Computed values

Compound & Space group & Method & Mean atomic volume [A^3/atom] \\
\hline
Sn2LaSb & P4/mmm & DFT-PBEsol & 27 \\